LAK on r2SCAN geometries predicts that Al-doped 4H-SiC (P6₃mc, 0.781% of C sites substituted, 3.8×10²⁰ cm⁻³) (neutral dopant in a periodic supercell, quasi-cubic site with 4 Si neighbors, undoped r2SCAN lattice parameters, 3m site symmetry, without SOC) (remark: not checked against measurements; another form is close in energy, and other methods may prefer it) has a share of the conduction band edge on Al of 0.6 % and a spin splitting of the conduction band edge (minority minus majority) of 0.008 eV.